First-principles data

formula	symmetry	case	theory	result
monoclinic Na2BiInS4	P2/m, no. 10	on the lattice of Na2BiInSe4	DFT (r2SCAN)	mean nearest-neighbor separation 2.841 Å; ⟨d⟩ from the S site to its 6 NNs 2.956 Å
cubic TiIrZnAl	F-43m, no. 216	-3% uniaxial strain along [111], other dimensions held	DFT (r2SCAN)	mean nearest-neighbor separation 2.560 Å; shortest Al–neighbor distance in the first coordination shell 2.554 Å; longest Al–neighbour distance in the first coordination sphere 2.647 Å
monoclinic Rb2ZrCl2I4	C2/m, no. 12	+1.5% biaxial strain in the (001) plane, other dimensions held	hybrid DFT (HSE06)	mean nearest-neighbor separation 2.889 Å; shortest Zr–neighbor distance in the first coordination shell 2.437 Å; longest Zr–neighbour distance in the first coordination sphere 2.437 Å
cubic Ga5AgS8	F-43m, no. 216	on the lattice of Sc5AgS8	DFT (r2SCAN)	mean nearest-neighbor separation 2.466 Å; mean distance between the Ga site and its first-shell neighbors 2.563 Å
Ag2BiGaSe4	I-4	on the lattice of Ag2InGaSe4	hybrid DFT (HSE06)	mean nearest-neighbor separation 2.492 Å; ⟨d⟩ from the Bi site to its 4 NNs 2.781 Å
orthorhombic InAl4N5	Imm2, no. 44	-3% biaxial strain in the (001) plane, other dimensions held	DFT (r2SCAN)	mean nearest-neighbor separation 1.871 Å; shortest Al–neighbor distance in the first coordination shell 1.837 Å; longest Al–neighbour distance in the first coordination sphere 1.882 Å
monoclinic PbCdSTe	Cm, no. 8	on the lattice of PbGeSTe	DFT-PBEsol	mean nearest-neighbor separation 2.889 Å; mean distance between the Cd site and its first-shell neighbors 2.855 Å
NaAlGeO4	I-4	on the lattice of NaGaGeO4	DFT (r2SCAN)	mean nearest-neighbor separation 1.846 Å; ⟨d⟩ from the Al site to its 4 NNs 1.751 Å
rhombohedral Ga4NP2Sb	R3m, no. 160	on the lattice of Ga4NP2As	DFT (r2SCAN)	mean nearest-neighbor separation 2.204 Å; ⟨d⟩ from the Sb site to its 4 NNs 2.511 Å
B3 beryllium telluride	-	+1% uniaxial strain along [001], other dimensions held	DFT (r2SCAN)	mean nearest-neighbor separation 2.460 Å; shortest Te–neighbor distance in the first coordination shell 2.460 Å; longest Te–neighbour distance in the first coordination sphere 2.460 Å
CaAlLaAg	P4mm	on the lattice of CaMgLaAg	DFT (r2SCAN)	mean nearest-neighbor separation 3.298 Å; ⟨d⟩ from the Al site to its 14 NNs 3.564 Å
tetragonal CaRhNiGe2	I-4m2, no. 119	on the lattice of CaRhNiSi2	DFT (r2SCAN)	mean nearest-neighbor separation 2.505 Å; ⟨d⟩ from the Ge site to its 5 NNs 2.380 Å